Computed values

crystal; space group; method; remark; result
Pnma IrGe(101) on Cmcm ScSi(010); -; r2SCAN+rVV10; -; "work of interfacial separation 2.95 J m⁻²; minimum interfacial distance 2.31 angstrom; contact potential 2.35 eV"
interface between Sn(100) and YPO₄(100); -; r2SCAN+rVV10 with HSE06 band edges; -; n-type barrier height 3.50 eV
rhombohedral KDyS₂(101̄1)/tetragonal CuGaS₂(110) heterointerface; -; r2SCAN+rVV10 with HSE06 band edges; 4f levels left out; "valence band offset Ev(KDyS₂) − Ev(CuGaS₂) -0.422 eV; conduction band offset Ec(KDyS₂) − Ec(CuGaS₂) 0.556 eV"
cubic TaN(100)/tetragonal Ba₂ZrO₄(001) stack; -; r2SCAN+rVV10; this method failed a lab check: work of separation; work of interfacial separation 0.731 J m⁻²
Al₂O₃ covered by AlZr; -; r2SCAN; "a learned potential made the glass; this method failed a lab check: effective work function on HfO₂"; effective work function (EWF) 3.73 eV
hexagonal Hf(101̄1)/cubic La₂O₃(110) stack; -; r2SCAN+rVV10; -; "minimum interfacial distance 2.09 angstrom; interface dipole 3.13 eV"
Bi₅La₈Te; I4̄; r2SCAN; the crystal is unstable; exothermicity of the reaction with Mg(s) 0.36 eV per Mg atom
cubic PbSe(100)/cubic GaAs(110) stack; -; r2SCAN+rVV10; -; "work of interfacial separation 0.375 J m⁻²; minimum interfacial distance 2.52 angstrom; interface dipole -0.371 eV"